SiO2 (space group Fddd), neutral Si vacancy, 36-atom cell
functional: HSE06@PBE
theoretical widest DOS gap near the Fermi level E_F: 3.796 eV
theoretical electronic gap between occupied and empty levels: 1.468 eV
total spin moment per cell: 4 μ_B
highest spin magnetic moment among all atomic sites: 0.593 μ_B
measured: undoped SiO2 (hexagonal, P3121): band gap 8.9 eV (direct)

ZrTaN₂ (space group P6̄m2), neutral Ta_Zr defect, 36-site supercell
functional: SCAN
D(E) averaged from about 0.4 eV below to about 0.4 eV above E_F: 0.334 states/eV per atom

Sc₂YN₃ (space group P3̄m1), (101̄0)-oriented surface, 5.6 Å thick
functional: PBEsol
average nearest-neighbour interatomic distance: 2.021 Å
geometric slab thickness excluding atomic radii: 4.151 Å
minimum atomic pair distance r_min: 1.978 Å

ordered Hf₁.₅Ti₀.₅N (space group Amm2), (010)-oriented surface, 3.7 Å thick
functional: PBEsol
γ_surf: 2.52 J/m^2

MoAl₅ (space group P6₃22), (101̄0)-oriented surface, 4.3 Å thick
functional: r²SCAN
theoretical E_gap: 0.00 eV

TiSn₂SiO₈ (space group P3m1)
functional: PBEsol
remark: doubtful: the cell and its end members may not have kept one structure
ΔH_mix relative to TiSi₃O₈ (P3m1) and TiSn₃O₈ (P3m1): 8.533 meV/atom

Li₂MnF₄ (space group Cmmm)
functional: PBEsol
lattice constant a: 5.738 Å
length of lattice vector b: 8.600 Å
c-axis lattice parameter: 3.173 Å

wurtzite GaAs (space group P6₃mc), (112̄0)-oriented surface, 8.0 Å thick
functional: HSE06
ionization energy: 5.58 eV
measured: GaAs (F-43m): ionisation energy 5.5 eV (photoemission threshold)